(001) orthorhombic NiS<sub>2</sub> surface [Pnma], 5.5 Å slab by DFT (PBE) -> vacuum work function 5.2 eV